compound	symmetry	system	method	mean outward NN displacement Δr around the defect [Å]	maximum host-atom displacement [Å]
TeSe2	P43212	neutral Se-on-Te antisite, 24-atom cell	PBE	-0.060	0.167
LiAuCuIn	F-43m	neutral antisite indium on the gold sublattice (In_Au), calculated in a cell of 32 atoms	PBEsol	0.031	0.068
Hf2TiVO8	P1	neutral antisite vanadium on the hafnium sublattice (site 2 of 2), calculated in a cell of 36 atoms	r2SCAN	-0.069	0.239
NaAg3Cl2Br2	P4mm	neutral vacancy on the chlorine sublattice (V_Cl) (next to 2 Ag and 4 Na), calculated in a cell of 32 atoms	PBE	0.149	0.352